Formula; Space group; Functional; Result
HoPdSn; P-62m; DFT-r2SCAN; bulk modulus B 106 GPa
Ba3IrO6; C2/m; DFT-r2SCAN; "calculated smallest direct gap 0.88 eV; calculated band-gap energy (incl. SOC) 0.68 eV"